Computed values

[r2SCAN] Li4Ca2MgSi2N6 (space group C2/m), at 600 K: intragranular κ_lat along the a axis (grain size 100 nm) = 3.5 W/mK, phonon thermal conductivity in the b direction inside one 100 nm grain = 3.1 W/mK, single-grain lattice thermal conductivity κl (c axis, 100 nm grain) = 3.7 W/mK
[r²SCAN+rVV10] BaIn2Te2S2 (space group Cccm, No. 66), at 300 K: intragranular κ_lat along the a axis (grain size 100 nm) = 1.6 W/mK, phonon thermal conductivity in the b direction inside one 100 nm grain = 0.86 W/mK, single-grain lattice thermal conductivity κl (c axis, 100 nm grain) = 0.72 W/mK